- CoErB4 [Cmmm]: r2SCAN K0 201 GPa
- Ta3Mo4Sb [R3]: r2SCAN G-modulus 81 GPa, Young's modulus 218 GPa
- ZnGa2GeN4 [Pmn21], temperature: 500: Boltzmann equation in r2SCAN lattice thermal conductivity (κxx + κyy + κzz)/3 at 500 K (r2SCAN, BTE) 47.44 W/mK, worst-direction phonon thermal conductivity kph at 500 K (Boltzmann transport, r2SCAN) 46.47 W/mK, κL,max/κL,min at 500 K (r2SCAN, BTE) 1.05, average relative linewidth ⟨Γ/ω⟩ at 500 K from the r2SCAN phonon Boltzmann equation 0.84 %, fractional contribution of intermode tunnelling to κph at T = 500 K from the phonon Boltzmann equation in r2SCAN 0.75 %
- Sb2Te3 [C2/m], temperature: 600, bands: hse06, carriers: electrons, doping: 19: strained cells' stresses (r2SCAN+rVV10) longitudinal modulus M passed to AMSET 49 GPa
- monoclinic WY2O6: r2SCAN+rVV10 calculated density 6.85 g/cm^3, decomposition energy ΔEd (compound minus competing phases) -63 meV per atom, cohesive energy 7.17 eV atom⁻¹; vs measured: WY2O6 (P21/m): density = 6630 kg/m³, or 6.63 g/cm³
- Sc2CsSbO6 [R-3]: r2SCAN magnetic moment 0.00 μ_B/atom
- Cs3MnH5 [I4/mcm]: HSE06 with independent particles, at long wavelengths static-limit birefringence Δn(0) at the HSE06 independent-particle level 0.010, HSE06 independent-particle refractive index in the long-wavelength limit 1.72
- Fe2Al2As2O9 [Pbam]: harmonic phonons (r2SCAN+U, with PBEsol+U's Born charges) lowest optical phonon frequency at Γ from r2SCAN+U (negative if imaginary) 111 cm⁻¹, highest zone-centre mode frequency from r²SCAN+U, neglecting LO–TO splitting 872 cm⁻¹, minimum phonon frequency over cell-doubling q-points calculated with r2SCAN+U (negative values indicate imaginary modes) 67 cm⁻¹, frequency of the most unstable phonon mode from r²SCAN+U (negative, or 0 if all modes are stable) 0 cm⁻¹, maximum phonon frequency ω_max calculated with r²SCAN+U 886 cm⁻¹, average vibrational frequency from r2SCAN with a Hubbard U correction 407 cm⁻¹
- AlBe9Co2 [P-4m2]: r2SCAN calculated density 3.74 g/cm^3, decomposition energy ΔEd (compound minus competing phases) 8 meV per atom, cohesive energy 4.17 eV atom⁻¹, density of states at the Fermi energy 0.26 per eV per atom
- D022 TaNi3 [I4/mmm]: phonons alone in PBEsol, at 300 K, with spin-orbit coupling resistivity due to phonon scattering at 300 K, calculated with spin-orbit interaction 9.77 μΩ·cm, electron λ_mfp (300 K, with SOC) 14.2 nm
- BeCaSi2 [Cmcm], nonmagnetic calculation: r2SCAN+rVV10 average volume per atom 16.8 A^3/atom
- 2H-MoSe2, carriers: electrons: a thermal average over PBEsol's bands (fitted to HSE06's, with spin-orbit coupling) m*_cond (electrons, HSE06 bands) 0.674 m_e
- GeSb2Te4 [R3m]: r2SCAN+rVV10 magnetic moment 0.00 μ_B/atom
- SnPdNa2 [F-43m], (111) surface: r2SCAN γ_surf 0.32 J m⁻²
- Zr2HfSrN4 [R3m], (01-18) surface: r2SCAN γ_surf 1.23 J m⁻²
- In5Rb9As8 [Ccce]: r2SCAN+rVV10 calculated density 4.38 g/cm^3, decomposition energy ΔEd (compound minus competing phases) 23 meV per atom, cohesive energy 2.62 eV atom⁻¹